Computed values

| Crystal | Symmetry | Theory | G<sub>H</sub> [GPa] | Isotropic Young's modulus in the Voigt–Reuss–Hill (VRH) scheme [GPa] | C11 [GPa] | C12 [GPa] | C13 [GPa] |
|---|---|---|---|---|---|---|---|
| Sr2HfPbO6 | P4/mmm | PBEsol | 80.81 | 205.5 | 305.2 | 71.90 | 73.95 |